Computed values

Compound & Symmetry & Theory & Remark & Result & experiment \\
\hline
beta-Cu2V2O7 & - & DFT (r2SCAN) & - & electron density of states mass 5.2 m_e; effective density of conduction states at 300 K 3e+20 per cm³; distance to the next conduction band of its spin 0.05 eV; hole mass 12 m_e; hole density of states mass 7.6 m_e; effective density of valence states at 300 K 5.2e+20 per cm³ & - \\
La2NiPdGe2 & No. 187 & DFT (r2SCAN) & - & elastic constant (C11) 147 GPa; elastic constant (C12) 97.2 GPa; elastic constant (C13) 59.6 GPa; elastic constant (C33) 114 GPa; elastic constant (C44) 28.1 GPa & - \\
BeAs2 & No. 14 & r2SCAN shifted to the HSE06 gap & - & refractive index at 589 nm (along c) 3.35; refractive index at 589 nm (along b) 3.50; refractive index at 589 nm (perpendicular to the bc plane) 3.65 & - \\
RbInTiF6 & No. 8 & r2SCAN+U & - & field gradient Vzz (Rb) -1.61 ×10²¹ V/m²; field gradient's asymmetry (Rb) 0.56; quadrupole coupling size (Rb) 5.18 MHz; highest NQR line (Rb) 2.72 MHz; field gradient Vzz (In) -6.35 ×10²¹ V/m²; field gradient's asymmetry (In) 0.12 & - \\
AgPuF6 & No. 148 & r2SCAN+U & - & magnetic moment 0.38 μB/atom & - \\
Ba2CaB2S6 & No. 12 & DFT (r2SCAN) & - & electron density of states mass 1.1 m_e; effective density of conduction states at 300 K 3e+19 per cm³; distance to the next conduction band 0.55 eV; hole mass 0.90 m_e; hole density of states mass 2.7 m_e; effective density of valence states at 300 K 1.1e+20 per cm³ & - \\
Ag & - & DFT (r2SCAN) & - & shear modulus 29.3 GPa; Young's modulus 80.3 GPa; Poisson ratio 0.37; density 10.4 g/cm³; hydrostatic bulk modulus 103 GPa; universal anisotropy index 1.5 & shear modulus 27 GPa (approximate), Young's modulus 82.7 GPa (fcc), Poisson's ratio 0.37 (fcc, 298 K), density 10490 kg/m³ (>99% pure), bulk modulus 100 GPa (fcc, commercial purity) \\
B2 SmRh & - & DFT (r2SCAN) & 4f levels left out & calculated band gap 0.00 eV & - \\
FeRuPtAl & No. 216 & DFT (r2SCAN) & - & states at the Fermi level per eV per atom of its element (Fe 3d) 0.72; states at the Fermi level per eV per atom of its element (Ru 4d) 0.19; states at the Fermi level per eV per atom of its element (Pt 5d) 0.24; states at the Fermi level per eV per atom of its element (Al 3p) 0.13 & - \\
Na3SeF & No. 221 & r2SCAN shifted to the HSE06 gap & - & refractive index at long wavelengths 1.86; electronic permittivity 3.45; refractive index at 589 nm 1.93; Abbe number 16; onset of direct absorption at 1 per μm 3.46 eV; calculated onset above band gap 0.22 eV & - \\
Y2CuGa2Ge & No. 187 & DFT (r2SCAN) & - & plasma frequency 3.72 eV; rms Fermi velocity 4.71 ×10⁵ m/s; resistivity times mean free path 18.0 ×10⁻¹⁶ Ω m²; lowest plasma frequency 2.28 eV; highest plasma frequency 4.26 eV; resistivity times mean free path along best axis 14.1 ×10⁻¹⁶ Ω m² & - \\
Cs2Au3Tl & Pmma & DFT (r2SCAN) & - & interband ε2 (0.5 eV) 18; interband ε2 (0.75 eV) 16; interband ε2 (1 eV) 16; interband ε2 (1.25 eV) 15; interband ε2 (1.5 eV) 17; interband ε2 (2 eV) 17 & - \\